With r²SCAN, we obtain for Zr2VCo3 (space group P63/mmc) an electronic density of states near the Fermi level (within about 0.4 eV) of 0.965 states/eV per atom.

With r²SCAN, we obtain for a (001) slab of FeNi (space group I41/amd) (12.4 Å film) a surface formation energy of 2.37 J m⁻².

Calculations on Ni2Pt4CoFe (space group I4/mmm) with PBEsol yield a net magnetization of 0.90 μB per atom.

Calculations on a neutral gallium-site vacancy (V_Ga) (5-fold site) in Ga3ZnCa (space group I-4m2) (25-atom cell, from the pure elements) with r²SCAN yield an E_form of 1.31 eV.

Calculations on a (100) slab of RuMo (space group C2) (14.0 Å film) with vdW-DF-cx yield an E_vac − EF of 4.01 eV.

With PET-MAD-S 1.6 (machine-learned potential), we obtain for Ti6N5 (space group C2/m) (remark: without LO-TO splitting) a highest-frequency Γ mode without LO–TO splitting of 616 cm-1.

Calculations on FeGa3Cu4S8 (space group C2) with MACE-MPA-0 (machine-learned potential) yield an average volume per atom of 19.0 Å³/atom.

Calculations on nickel-site hafnium (Hf_Ni) in B2 AlNi (1 in 16) with MACE-MPA-0 (machine-learned potential) yield an energy of substitution of 2.42 eV.